First-principles data

compound; system; method; remark; reaction energy per molecule (from the uncoated surface and the gas, negative if favourable) [eV]; reaction energy per area (from the uncoated surface and the gas, negative if favourable) [eV/nm²]
clean RuO₂(110); ordered monolayer of the thiol C8H18S (R-SH → RS* + H*, R = octyl, H* on a surface anion), molecules packed at 2.55 per nm², 1 to a cell; rev-vdW-DF2; "not checked against measurements; r2SCAN+rVV10's magnetism here may be an artefact; without spin, though the layer may be magnetic"; -2.91; -7.4